[MACE-MPA-0 (machine-learned potential)] Ti2NbAl3 (P-6m2): softest optical mode frequency at q = 0 (negative if unstable) = 86.11 cm⁻¹
[DFT-LDA] TiSe3 (P21/m), +3.6% shear strain between [010] and [100]: softest optical mode frequency at q = 0 (negative if unstable) = 47.21 cm⁻¹
[PBE0-1/3] wurtz-stannite Ag₂CdSiS₄: softest optical mode frequency at q = 0 (negative if unstable) = 35.46 cm⁻¹
[DFT (PBEsol)] LaRu₂SiAs (#107), at 4 GPa: softest optical mode frequency at q = 0 (negative if unstable) = 126.6 cm⁻¹